First-principles data

We ran DFT-HSE06 on a C dangling bond (backed by three C) near the SiO$_{2}$/diamond(111) interface (0.9 Å into the diamond from interface 1) (remark: one site in one model; one charge is only metastable; this method failed its lab check on Si and SiC) and found that its transition level above valence band of diamond (+1/0) is -0.05 eV, its transition level below conduction band of diamond (+1/0) is 5.35 eV, its +1/0 trap level above the valence band edge of amorphous SiO$_{2}$ is 3.60 eV and its E$_{CBM}$(a-SiO$_{2}$) − ε(+1/0) is 3.87 eV.